Computed values

Crystal & Symmetry & Functional & Result \\
\hline
LaAgTi2O6 & Cmmm & r²SCANh & volume 11.6 Å³ per atom \\
HgCd$_{2}$ZnSb$_{4}$ & P2$_{1}$ & hybrid DFT (HSE06) & calculated band gap 0.38 eV \\